First-principles data

Formula; System; Method; Remark; IIR per cell (E ⊥ surface) [km/mol]
OH-terminated α-cristobalite SiO2(101) with 4.9 single Si-OH groups per nm²; band of the C-H stretch of CH bonded to two C and Hf (10 modes per cell) at the reacting site after the step O-H* + HfCp2Me2 → O-Hf(C5H5)2Me* + CH4, 1.6 nm² per periodic cell; rev-vdW-DF2; "not checked against measurements; the product may have lower forms"; 3.3